{"formula": "cubic K2Sn2O3", "case": "+1.6% biaxial strain in the (111) plane, other dimensions held", "xc": "DFT-PBEsol", "remark": "doubtful", "mean electron effective mass [m_e]": 0.71}
{"formula": "ordered Si0.5Ge0.5", "sg": "#8", "xc": "DFT-PBE", "remark": "doubtful", "mean electron effective mass [m_e]": 0.27}
{"formula": "Sn3GeS8", "case": "sheet, +3% uniaxial strain along a shortest lattice vector", "xc": "DFT (r2SCAN)", "mean electron effective mass [m_e]": 0.42}
{"formula": "Sb2FeGaO6", "sg": "#146", "case": "-3% biaxial strain in the (0001) plane, other dimensions held", "xc": "DFT-PBE", "remark": "doubtful", "mean electron effective mass [m_e]": 9.13}
{"formula": "germanium dioxide (GeO2)", "sg": "#15", "xc": "DFT-PBEsol", "mean electron effective mass [m_e]": 0.47}
{"formula": "GeC3O8", "sg": "#5", "case": "+3% uniaxial strain along [100], other dimensions held", "xc": "DFT (LDA)", "mean electron effective mass [m_e]": 1.04}
{"formula": "W3MoSe6Te2", "sg": "#25", "case": "+2% uniaxial strain along [001]", "xc": "PBE+D3(BJ)", "remark": "doubtful: the k-points may have missed a band edge, or a crossing of bands", "mean electron effective mass [m_e]": 0.63}
{"formula": "ordered W0.5Mo0.5S2", "sg": "#187", "case": "-3% biaxial strain in the (0001) plane", "xc": "optB88-vdW", "mean electron effective mass [m_e]": 0.46}